When BrCsI2Pb (Pmmm) (initialized in the P21/m phase) is calculated with DFT (PBE), the E − E(Pmmm) is 0.00 meV atom⁻¹. As measured, unstrained FeF2 (P42/mnm) has an ordered moment of 4 μB (for Fe, 23 K). We ran DFT (PBEsol) on FeF2 (P42/mnm) (-2% uniaxial strain along [110]) (remark: not the ground state) and found that its DOS within ~0.2 eV of EF is 0.661 states/eV per atom, its spin polarization near the Fermi level is -100 %, its maximum local spin moment is 3.668 μB, its energy relative to the unstrained structure is 2.960 meV atom⁻¹ and its applied uniaxial stress (σ > 0 for tension) is -3.275 GPa. We ran DFT (LDA) on Si4TiV (P2/c) (ε = +2% along [100], all other strain components zero) and found that its DOS within ~0.4 eV of EF is 0.389 states/eV per atom, its energy relative to the unstrained structure is 4.696 meV atom⁻¹ and its applied uniaxial stress (σ > 0 for tension) is 5.961 GPa. When ordered AlP0.25As0.75 (Amm2) is calculated with DFT (PBEsol), the wavenumber of the lowest-lying optical phonon at the Brillouin zone centre (negative if imaginary) is 70.60 cm^-1. When LaZn (Pm-3m) (at the lattice parameters of YZn) is calculated with DFT (PBEsol), the DOS within ~0.2 eV of EF is 0.886 states/eV per atom and the mean Fermi speed is 5.221 10⁵ m/s. We ran DFT (LDA) on chromium mononitride (I4/mmm) (remark: doubtful) and found that its DOS within ~0.4 eV of EF is 0.776 states/eV per atom. We ran SevenNet-0 (machine-learned potential) on Hg2MgS2Se (P3m1) and found that its ΔHf is -0.5 eV/atom. We ran PBE+D3(BJ) on In9Al2GaTe3Se9 (P31m) (-1% biaxial strain in the (0001) plane) and found that its harmonic average of the effective mass of holes over crystal directions is 0.199 mₑ, its energy relative to the unstrained structure is 1.501 meV atom⁻¹ and its mean in-plane stress σ∥ (positive = tensile) is -0.820 GPa. When ordered In0.5Ga2.5NAs2 (Pm) is calculated with PET-OMAD-S (machine-learned potential), the wavenumber of the lowest-lying optical phonon at the Brillouin zone centre (negative if imaginary) is 49.62 cm^-1. When FeMn3O7 (R-3) is calculated with PBE+U, the ΔHf is -1.8 eV/atom. We ran DFT (PBEsol) on yttrium monoaluminate (R32) (ε_[1-100] = +1.2%, uniaxial) and found that its wavenumber of the lowest-lying optical phonon at the Brillouin zone centre (negative if imaginary) is 122.7 cm^-1. When C2MgSc2 (P-6m2) (+0.5% (0001) biaxial strain) is calculated with revTPSS, the energy relative to the unstrained structure is 0.347 meV atom⁻¹ and the mean in-plane stress σ∥ (positive = tensile) is 1.170 GPa.